Calculated properties

Calculations on α-quartz germanium dioxide with r2SCAN0 yield a calculated band gap of 6.50 eV. When it is measured, the band gap is 6.6 eV (hexagonal, quartz type).

With DFT-PBE, we obtain for the (11-20) surface of ordered Sn0.75Si0.25 (No. 156) (8.8 Å thick hydrogen-passivated film) a calculated smallest direct gap of 1.047 eV.

Calculations on InGaSSe (R3m) with PBE+D3(BJ) yield an elastic constant C13 of 13.38 GPa, an elastic constant C33 of 36.31 GPa, an elastic constant C44 of 9.69 GPa and a Poisson's ratio (Hill average) of 0.266.

Calculations on Sn on the As site (site 3 of 6) in InGa5As6 (No. 6) (dopant: Sn, 16.7%) with DFT-PBEsol yield a lattice constant a of 7.109 Å, a lattice constant b of 4.009 Å, a lattice constant c of 10.26 Å, a mean distance from the doped site to its 4 nearest neighbours of 2.685 Å and a change in volume per atom of 3.559 %.

Calculations on a sheet of WMoSe4 (Pmmn) (1 layer) with DFT (LDA) yield an ionization energy of 5.46 eV.

Calculations on the (110) surface of half-Heusler TaFeSb (F-43m) (18.9 Å film) with DFT-r2SCAN (remark: doubtful) yield a work function of 4.14 eV.

Calculations on In on the Mo site (next to 6 Se) in W2Mo2Se7Te (No. 156) (site fraction 1/6) with PBE+D3(BJ) (remark: doubtful: the moment doesn't fit the electron count, so bands are partly filled on this k-mesh) yield a net spin moment of the cell of 0.706 μB and a largest spin moment on one atom of 0.192 μB.

Calculations on In on the Mo site (site 1 of 2) in MoSSe (No. 2) (site fraction 1/8) with vdW-DF-cx (remark: doubtful: it includes the strain energy of another functional's geometry) yield a substitution energy of 4.92 eV.